r2SCAN+rVV10 gives the reaction Si-Si + H2 → Si-H + H-Si of one molecule with one Si-Si bond in hydrogenated amorphous silicon, with 10% H (modelled as H12Si108) (at one 2.33 Å bond picked as typical, with the attacked Si bonded to 4 Si, and the leaving Si to 4 Si at angles of 89°, 111° and 134° to the bond, in the product) (remark: a learned potential made the glass) a distance from the attacked Si to the leaving Si of 2.95 Å, a distance from the attacked Si to the molecule's attacking H of 1.51 Å, a distance from the molecule's attacking H to the transferred H of 2.10 Å and a distance from the leaving Si to the transferred H of 1.50 Å.